Simulation summary

| Formula | Case | Theory | Remark | Segregation energy from a substitutional site in bulk TiSi2 (negative if bound) (most stable site) [eV] |
|---|---|---|---|---|
| C54 TiSi₂ with S substituted on Ti sites at the (101) twin boundary | one solute atom per 0.80 nm², with a the shortest axis and c the longest | PBEsol | not checked against measurements | -0.37 |